First-principles data

Compound & Case & Functional & Remark & Harmonic vibrational frequency of the guest's highest mode with the glass atoms frozen [cm-1] & Harmonic wavenumber ν̃ of the 2nd highest guest mode in a rigid glass matrix [cm-1] & 3rd highest harmonic frequency of the guest (host atoms fixed) [cm-1] & Rigid-host harmonic frequency ω of guest mode 4 (in descending order of frequency) [cm-1] & Rigid-host harmonic frequency ω of guest mode 5 (in descending order of frequency) [cm-1] & Rigid-host harmonic frequency ω of guest mode 6 (in descending order of frequency) [cm-1] \\
\hline
amorphous Na2Si2O5 & one N2 molecule, at one cell's lowest site, centred 2.85 Å from the nearest atom of the undisturbed glass, closest contact N to Na 2.45 Å, at rest & r2SCAN+rVV10 & a learned potential made the glass & 2490 & 230 & 180 & 170 & 130 & 80 \\